First-principles data

According to DFT (r2SCAN), MgCd3Te3S in Cm, #8 has a lattice constant a of 8.996 Å, a lattice constant b of 8.990 Å, a lattice constant c of 7.762 Å, a density of 5.035 g/cm³, a mean distance to the nearest neighbour of 2.633 Å and a β of the conventional cell of 125.3 °.
At the DFT (r2SCAN) level, In4GaAs3Sb2 in R3m (at 3 GPa) shows a lattice constant a of 4.312 Å, a lattice constant c of 53.11 Å, a density of 5.808 g/cm³, a mean distance to the nearest neighbour of 2.609 Å, a shortest distance from As to its first shell of neighbours of 2.570 Å and a longest distance from As to its first shell of neighbours of 2.627 Å.
According to DFT (r2SCAN), KCaBiI6 in P312 (-0.8% biaxial strain in the (0001) plane) has a lattice constant a of 7.917 Å, a lattice constant c of 7.726 Å, a density of 4.156 g/cm³, a mean distance to the nearest neighbour of 3.148 Å, a shortest distance from Bi to its first shell of neighbours of 3.097 Å and a longest distance from Bi to its first shell of neighbours of 3.097 Å.
At the hybrid DFT (HSE06) level, NaFeO6Cl in P312, #149 shows a lattice constant a of 4.657 Å, a lattice constant c of 5.197 Å, a density of 3.576 g/cm³ and a mean distance to the nearest neighbour of 1.755 Å.
At the DFT (r2SCAN) level, Ga4P3As in Amm2 shows a lattice constant a of 3.894 Å, a lattice constant b of 7.785 Å, a lattice constant c of 11.00 Å, a density of 4.448 g/cm³ and a mean distance to the nearest neighbour of 2.370 Å.
According to DFT (r2SCAN), lead dioxide in C2/m, #12 has a lattice constant a of 15.59 Å, a lattice constant b of 3.396 Å, a lattice constant c of 5.021 Å, a density of 9.005 g/cm³, a mean distance to the nearest neighbour of 2.164 Å and a β of the conventional cell of 95.07 °. When PbO2 (plattnerite (tetragonal), P42/mnm) is measured, the density is 9.4 g/cm³.
According to DFT (r2SCAN), TiCrC in P4/nmm, #129 has a lattice constant a of 3.036 Å, a density of 5.725 g/cm³, a mean distance to the nearest neighbour of 1.979 Å and a mean distance from C to its 6 nearest neighbours of 2.104 Å.
According to DFT (r2SCAN), Ge2Si in P3m1, #156 has a lattice constant a of 3.950 Å, a lattice constant c of 9.672 Å, a density of 4.405 g/cm³ and a mean distance to the nearest neighbour of 2.407 Å.
According to DFT (r2SCAN), LaYMo2N6 in Amm2, #38 (-0.75% equibiaxial strain in (010)) has a lattice constant a of 6.115 Å, a lattice constant b of 3.505 Å, a lattice constant c of 13.30 Å, a density of 5.868 g/cm³, a mean distance to the nearest neighbour of 1.960 Å and a shortest distance from Y to its first shell of neighbours of 2.418 Å.
According to DFT (r2SCAN), Hf4RhAu in P4/mmm, #123 has a lattice constant a of 3.240 Å, a lattice constant c of 11.13 Å, a density of 14.41 g/cm³ and a mean distance to the nearest neighbour of 2.894 Å.
At the r²SCAN+rVV10 level, GeSb2Se4 in R-3m, #166 (at 1 GPa) shows a lattice constant a of 3.989 Å, a lattice constant c of 38.21 Å, a density of 5.981 g/cm³, a mean distance to the nearest neighbour of 2.783 Å, a shortest distance from Se to its first shell of neighbours of 2.776 Å and a longest distance from Se to its first shell of neighbours of 2.982 Å.
According to DFT (PBEsol), fcc yttrium has a lattice constant a of 4.973 Å, a density of 4.801 g/cm³, a mean distance to the nearest neighbour of 3.517 Å and a mean distance from Y to its 12 nearest neighbours of 3.517 Å. When Y (hcp, P63/mmc) is measured, the density is 4.47 g/cm³ (293 K).
According to DFT (r2SCAN), Ge4SSe2Te in R3m has a lattice constant a of 3.949 Å, a lattice constant c of 42.96 Å, a density of 5.223 g/cm³ and a mean distance to the nearest neighbour of 2.645 Å.
At the hybrid DFT (HSE06) level, L21 NbFe2Al shows a lattice constant a of 5.846 Å, a density of 7.698 g/cm³, a mean distance to the nearest neighbour of 2.531 Å, a shortest distance from Nb to its first shell of neighbours of 2.531 Å and a longest distance from Nb to its first shell of neighbours of 2.531 Å.
According to DFT (r2SCAN), Ag2ZnPbSe4 in I-42m, #121 (at 3 GPa) has a lattice constant a of 5.771 Å, a lattice constant c of 12.36 Å, a density of 6.487 g/cm³, a mean distance to the nearest neighbour of 2.494 Å and a mean distance from the Se site to its 4 nearest neighbours of 2.563 Å.
At the DFT (r2SCAN) level, cubic perovskite MgTlF3 (at 2 GPa) shows a lattice constant a of 4.048 Å, a density of 7.151 g/cm³, a mean distance to the nearest neighbour of 2.192 Å, a shortest distance from F to its first shell of neighbours of 2.024 Å, a longest distance from F to its first shell of neighbours of 2.024 Å and a change in volume of -2.331 %.